Calculations on half-Heusler SnNiTh(100) surface (Ni-terminated, with ThSn beneath, from the bulk band edges) with HSE06 yield an ionization potential of 4.2 eV.